Simulation summary

amorphous Ga2O3, Ga atom (neighbours O at 1.85, 1.86, 1.89 and 1.89 Å; nearest metal Ga at 2.95 Å; 2.96 Å from the defect) at interstitial H (charge 0; as H on metal; nearest metals Ga at 1.8 Å, Ga at 1.9 Å, Ga at 2.4 Å, Ga at 2.9 Å and Ga at 3.0 Å) | LAK on r2SCAN geometries (remark: a learned potential made the glass; the structure isn't a minimum in HSE06; the isotropic part lacks core polarization; this form is never the stable one in HSE06) | ⁶⁹Ga isotropic hyperfine coupling constant 21.4 MHz | smallest-magnitude principal component of the ⁶⁹Ga HFC tensor 16.8 MHz | intermediate-magnitude ⁶⁹Ga A-tensor principal component 17.6 MHz | largest-magnitude principal component of the gallium-69 hyperfine interaction 29.8 MHz
amorphous In-Ga-Zn oxide (In:Ga:Zn = 5:1:6), Ga atom (neighbours O at 1.80, 1.85, 1.91 and 1.93 Å; nearest metal In at 3.02 Å; 1.91 Å from the defect) at an O vacancy (charge +1; the missing O was bonded to 1 In, 1 Ga and 2 Zn; nearest metals Ga at 1.9 Å, In at 2.0 Å, Zn at 2.0 Å, Zn at 2.8 Å and Zn at 2.9 Å) | LAK on r2SCAN geometries (remark: not checked against measurements; a learned potential made the glass; it may ionize in a larger cell; the isotropic part lacks core polarization; this form is never the stable one in HSE06) | ⁶⁹Ga isotropic hyperfine coupling constant 115 MHz | smallest-magnitude principal component of the ⁶⁹Ga HFC tensor 98.0 MHz | intermediate-magnitude ⁶⁹Ga A-tensor principal component 100 MHz | largest-magnitude principal component of the gallium-69 hyperfine interaction 147 MHz
amorphous indium gallium oxide with an atomic In:Ga ratio of 1:2, Ga atom (neighbours O at 1.85, 1.90, 1.99 and 2.03 Å; nearest metal Ga at 2.73 Å; 1.8 Å from the defect) at an O vacancy (charge +1; the missing O was bonded to 3 Ga; nearest metals Ga at 1.8 Å, Ga at 2.0 Å, Ga at 2.2 Å, In at 3.3 Å and Ga at 3.4 Å) | LAK on r2SCAN geometries (remark: not checked against measurements; a learned potential made the glass; the isotropic part lacks core polarization; this form is never the stable one in HSE06) | ⁶⁹Ga isotropic hyperfine coupling constant 845 MHz | smallest-magnitude principal component of the ⁶⁹Ga HFC tensor 802 MHz | intermediate-magnitude ⁶⁹Ga A-tensor principal component 804 MHz | largest-magnitude principal component of the gallium-69 hyperfine interaction 931 MHz
amorphous gallium zinc oxide with an atomic Ga:Zn ratio of 5:1, Ga atom (neighbours O at 1.87, 1.91, 1.96 and 2.02 Å; H at 1.75 Å; nearest metal Ga at 2.95 Å; 1.75 Å from the defect) at an O vacancy holding one H (charge 0; as H on metal; the missing O was bonded to 3 Ga; nearest metals Ga at 1.3 Å, Ga at 1.7 Å, Ga at 2.8 Å, Ga at 3.3 Å and Ga at 3.5 Å) | LAK on r2SCAN geometries (remark: not checked against measurements; a learned potential made the glass; the isotropic part lacks core polarization; this form is never the stable one in HSE06) | ⁶⁹Ga isotropic hyperfine coupling constant 768 MHz | smallest-magnitude principal component of the ⁶⁹Ga HFC tensor 738 MHz | intermediate-magnitude ⁶⁹Ga A-tensor principal component 739 MHz | largest-magnitude principal component of the gallium-69 hyperfine interaction 826 MHz
amorphous Ga-Zn oxide (Ga:Zn = 2:1), Ga atom (neighbours O at 1.86, 1.87, 1.94, 1.95 and 2.21 Å; nearest metal Ga at 2.73 Å; 2.01 Å from the defect) at an O vacancy holding one H (charge 0; as H on metal; the missing O was bonded to 2 Ga and 1 Zn; nearest metals Ga at 1.9 Å, Ga at 2.0 Å, Zn at 2.1 Å, Ga at 2.6 Å and Zn at 3.1 Å) | HSE06 on r2SCAN geometries (remark: not checked against measurements; a learned potential made the glass; this method's Ga and In couplings were 30 to 70% too small in two measured radicals; the isotropic part lacks core polarization; this form is never the stable one in HSE06) | ⁶⁹Ga isotropic hyperfine coupling constant 86.0 MHz | smallest-magnitude principal component of the ⁶⁹Ga HFC tensor 82.0 MHz | intermediate-magnitude ⁶⁹Ga A-tensor principal component 83.0 MHz | largest-magnitude principal component of the gallium-69 hyperfine interaction 93.0 MHz
amorphous In-Ga-Zn oxide (In:Ga:Zn = 4:2:3), Ga atom (neighbours O at 1.81, 1.87 and 1.91 Å; nearest metal Zn at 2.95 Å; 1.91 Å from the defect) with the most spin in its sphere at an O vacancy (charge +1; the missing O was bonded to 1 In, 1 Ga and 1 Zn; nearest metals Ga at 1.9 Å, Zn at 2.4 Å, In at 2.5 Å, Zn at 2.9 Å and In at 3.5 Å) | HSE06 on r2SCAN geometries (remark: not checked against measurements; a learned potential made the glass; it may ionize in a larger cell; this method's Ga and In couplings were 30 to 70% too small in two measured radicals; the isotropic part lacks core polarization; this form is never the stable one in HSE06) | ⁶⁹Ga isotropic hyperfine coupling constant 2586 MHz | smallest-magnitude principal component of the ⁶⁹Ga HFC tensor 2513 MHz | intermediate-magnitude ⁶⁹Ga A-tensor principal component 2516 MHz | largest-magnitude principal component of the gallium-69 hyperfine interaction 2728 MHz
amorphous gallium zinc oxide with an atomic Ga:Zn ratio of 1:5, Ga atom (neighbours O at 1.85, 1.86 and 1.92 Å; nearest metal Ga at 3.12 Å; 1.73 Å from the defect) with the most spin in its sphere at an O vacancy (charge +1; the missing O was bonded to 1 Ga and 2 Zn; nearest metals Ga at 1.7 Å, Zn at 1.9 Å, Zn at 2.3 Å, Zn at 3.3 Å and Zn at 3.6 Å) | r²SCAN (remark: not checked against measurements; a learned potential made the glass; the structure isn't a minimum in HSE06; this method's Ga and In couplings were 30 to 70% too small in two measured radicals; the isotropic part lacks core polarization; this form is never the stable one in HSE06) | ⁶⁹Ga isotropic hyperfine coupling constant 1730 MHz | smallest-magnitude principal component of the ⁶⁹Ga HFC tensor 1662 MHz | intermediate-magnitude ⁶⁹Ga A-tensor principal component 1663 MHz | largest-magnitude principal component of the gallium-69 hyperfine interaction 1866 MHz
amorphous InGaZnO4 with a low mass density of 5.24 g cm⁻³, Ga atom (neighbours O at 1.81, 1.84, 1.85 and 1.88 Å; nearest metal Ga at 3.04 Å; 4.34 Å from the defect) at an O vacancy (charge +1; the missing O was bonded to 2 Ga and 1 Zn; nearest metals Ga at 1.7 Å, Ga at 1.8 Å, Zn at 3.3 Å, Ga at 3.9 Å and In at 3.9 Å) | HSE06 on r2SCAN geometries (remark: not checked against measurements; a learned potential made the glass; this method's Ga and In couplings were 30 to 70% too small in two measured radicals; the isotropic part lacks core polarization; this form is never the stable one in HSE06) | ⁶⁹Ga isotropic hyperfine coupling constant 86.0 MHz | smallest-magnitude principal component of the ⁶⁹Ga HFC tensor 83.0 MHz | intermediate-magnitude ⁶⁹Ga A-tensor principal component 83.0 MHz | largest-magnitude principal component of the gallium-69 hyperfine interaction 92.0 MHz
amorphous In-Ga-Zn oxide (In:Ga:Zn = 1:1:4), Ga atom (neighbours O at 1.84, 1.90 and 1.94 Å; nearest metal Zn at 2.76 Å; 1.66 Å from the defect) with the most spin in its sphere at an O vacancy (charge +1; the missing O was bonded to 1 Ga and 3 Zn; nearest metals Ga at 1.7 Å, Zn at 1.7 Å, Zn at 2.2 Å, Zn at 2.6 Å and Zn at 2.9 Å) | HSE06 on r2SCAN geometries (remark: not checked against measurements; a learned potential made the glass; this method's Ga and In couplings were 30 to 70% too small in two measured radicals; the isotropic part lacks core polarization; this form is never the stable one in HSE06) | ⁶⁹Ga isotropic hyperfine coupling constant 2468 MHz | smallest-magnitude principal component of the ⁶⁹Ga HFC tensor 2385 MHz | intermediate-magnitude ⁶⁹Ga A-tensor principal component 2387 MHz | largest-magnitude principal component of the gallium-69 hyperfine interaction 2631 MHz
amorphous In-Ga-Zn oxide (In:Ga:Zn = 2:1:3), Ga atom (neighbours O at 1.82, 1.83 and 1.91 Å; nearest metal Ga at 2.81 Å; 2.03 Å from the defect) with the most spin in its sphere at an O vacancy (charge +1; the missing O was bonded to 1 In, 1 Ga and 1 Zn; nearest metals Ga at 2.0 Å, Zn at 2.2 Å, In at 2.3 Å, In at 2.9 Å and Zn at 3.2 Å) | HSE06 on r2SCAN geometries (remark: not checked against measurements; a learned potential made the glass; this method's Ga and In couplings were 30 to 70% too small in two measured radicals; the isotropic part lacks core polarization; this form is never the stable one in HSE06) | ⁶⁹Ga isotropic hyperfine coupling constant 1544 MHz | smallest-magnitude principal component of the ⁶⁹Ga HFC tensor 1479 MHz | intermediate-magnitude ⁶⁹Ga A-tensor principal component 1481 MHz | largest-magnitude principal component of the gallium-69 hyperfine interaction 1672 MHz
amorphous gallium zinc oxide with an atomic Ga:Zn ratio of 1:1, Ga atom (neighbours O at 1.83, 1.84, 1.85 and 1.89 Å; nearest metal Zn at 3.00 Å; 3.2 Å from the defect) at interstitial H (charge 0; as H on metal; nearest metals Zn at 1.7 Å, Zn at 1.8 Å, Ga at 3.2 Å, Ga at 3.3 Å and Ga at 3.3 Å) | r²SCAN (remark: a learned potential made the glass; the structure isn't a minimum in HSE06; this method's Ga and In couplings were 30 to 70% too small in two measured radicals; the isotropic part lacks core polarization; this form is never the stable one in HSE06) | ⁶⁹Ga isotropic hyperfine coupling constant -24.3 MHz | smallest-magnitude principal component of the ⁶⁹Ga HFC tensor -23.1 MHz | intermediate-magnitude ⁶⁹Ga A-tensor principal component -24.3 MHz | largest-magnitude principal component of the gallium-69 hyperfine interaction -25.4 MHz
a-In–Ga–Zn–O with cation ratio In:Ga:Zn = 1:3:6, Ga atom (neighbours O at 1.79, 1.84, 1.88 and 1.90 Å; nearest metal Zn at 2.75 Å; 6.15 Å from the defect) at an O vacancy holding one H (charge 0; as H on metal; the missing O was bonded to 1 Ga and 3 Zn; nearest metals Ga at 1.8 Å, Zn at 1.9 Å, Zn at 2.2 Å, Zn at 2.7 Å and Zn at 3.3 Å) | HSE06 on r2SCAN geometries (remark: not checked against measurements; a learned potential made the glass; this method's Ga and In couplings were 30 to 70% too small in two measured radicals; the isotropic part lacks core polarization; this form is never the stable one in HSE06) | ⁶⁹Ga isotropic hyperfine coupling constant 48.6 MHz | smallest-magnitude principal component of the ⁶⁹Ga HFC tensor 45.8 MHz | intermediate-magnitude ⁶⁹Ga A-tensor principal component 46.3 MHz | largest-magnitude principal component of the gallium-69 hyperfine interaction 53.8 MHz
amorphous In-Ga oxide (In:Ga = 1:1), Ga atom (neighbours O at 1.78, 1.79 and 1.90 Å; nearest metal In at 2.93 Å; 1.79 Å from the defect) at an O vacancy (charge +1; the missing O was bonded to 1 In and 2 Ga; nearest metals In at 1.5 Å, Ga at 1.8 Å, Ga at 3.5 Å, Ga at 3.5 Å and In at 3.5 Å) | LAK on r2SCAN geometries (remark: not checked against measurements; a learned potential made the glass; the isotropic part lacks core polarization; this form is never the stable one in HSE06) | ⁶⁹Ga isotropic hyperfine coupling constant 510 MHz | smallest-magnitude principal component of the ⁶⁹Ga HFC tensor 459 MHz | intermediate-magnitude ⁶⁹Ga A-tensor principal component 461 MHz | largest-magnitude principal component of the gallium-69 hyperfine interaction 610 MHz
amorphous indium gallium oxide with an atomic In:Ga ratio of 1:5, Ga atom (neighbours O at 1.84, 1.84, 1.85 and 1.90 Å; nearest metal Ga at 3.17 Å; 4.08 Å from the defect) at an O vacancy (charge +1; the missing O was bonded to 3 Ga; nearest metals Ga at 1.6 Å, Ga at 1.8 Å, Ga at 2.1 Å, Ga at 3.2 Å and Ga at 3.9 Å) | HSE06 on r2SCAN geometries (remark: not checked against measurements; a learned potential made the glass; this method's Ga and In couplings were 30 to 70% too small in two measured radicals; the isotropic part lacks core polarization; this form is never the stable one in HSE06) | ⁶⁹Ga isotropic hyperfine coupling constant 64.0 MHz | smallest-magnitude principal component of the ⁶⁹Ga HFC tensor 60.6 MHz | intermediate-magnitude ⁶⁹Ga A-tensor principal component 60.6 MHz | largest-magnitude principal component of the gallium-69 hyperfine interaction 70.7 MHz
amorphous gallium zinc oxide with an atomic Ga:Zn ratio of 1:2, Ga atom (neighbours O at 1.84, 1.85 and 1.89 Å; nearest metal Zn at 2.61 Å; 1.78 Å from the defect) with the most spin in its sphere at an O vacancy (charge +1; the missing O was bonded to 1 Ga and 2 Zn; nearest metals Zn at 1.6 Å, Ga at 1.8 Å, Zn at 2.4 Å, Ga at 3.2 Å and Zn at 3.4 Å) | HSE06 on r2SCAN geometries (remark: not checked against measurements; a learned potential made the glass; this method's Ga and In couplings were 30 to 70% too small in two measured radicals; the isotropic part lacks core polarization; this form is never the stable one in HSE06) | ⁶⁹Ga isotropic hyperfine coupling constant 1410 MHz | smallest-magnitude principal component of the ⁶⁹Ga HFC tensor 1341 MHz | intermediate-magnitude ⁶⁹Ga A-tensor principal component 1346 MHz | largest-magnitude principal component of the gallium-69 hyperfine interaction 1543 MHz
a-In–Ga–Zn–O with cation ratio In:Ga:Zn = 1:2:1, Ga atom (neighbours O at 1.84, 1.86, 1.90, 1.97 and 2.24 Å; nearest metal Zn at 2.95 Å; 4.84 Å from the defect) at an O vacancy (charge +1; the missing O was bonded to 2 Ga and 1 Zn; nearest metals Ga at 1.7 Å, Zn at 2.0 Å, Ga at 2.6 Å, Zn at 3.4 Å and Ga at 3.5 Å) | LAK on r2SCAN geometries (remark: not checked against measurements; a learned potential made the glass; the isotropic part lacks core polarization; this form is never the stable one in HSE06) | ⁶⁹Ga isotropic hyperfine coupling constant 89.0 MHz | smallest-magnitude principal component of the ⁶⁹Ga HFC tensor 86.0 MHz | intermediate-magnitude ⁶⁹Ga A-tensor principal component 86.0 MHz | largest-magnitude principal component of the gallium-69 hyperfine interaction 96.0 MHz